Crystal, Symmetry, Functional, Result
BaSrCu2Zn2, P-3m1, PBEsol, shear modulus (Hill average) 13.18 GPa; Young's modulus (Hill average) 35.80 GPa; elastic constant C11 68.61 GPa; elastic constant C12 42.36 GPa; elastic constant C13 31.38 GPa; elastic constant C33 45.83 GPa
PtTeCl2, P-1, r2SCAN+rVV10, shear modulus (Hill average) 14.75 GPa; Young's modulus (Hill average) 37.67 GPa; Poisson's ratio (Hill average) 0.277
ordered Ga0.75Al0.25Sb0.5As0.5, Fmm2, PBEsol, shear modulus (Hill average) 34.92 GPa; Young's modulus (Hill average) 87.60 GPa; Poisson's ratio (Hill average) 0.254; Vickers hardness (empirical estimate) 5.273 GPa; longitudinal speed of sound in a polycrystal 4.559 km/s; transverse speed of sound in a polycrystal 2.617 km/s
Ag2CuAl, P2/m, PET-OMat-S (machine-learned potential), shear modulus (Hill average) 28.37 GPa; Young's modulus (Hill average) 77.99 GPa; Poisson's ratio (Hill average) 0.375; longitudinal speed of sound in a polycrystal 4.179 km/s; transverse speed of sound in a polycrystal 1.871 km/s; elastic Debye temperature 251.0 K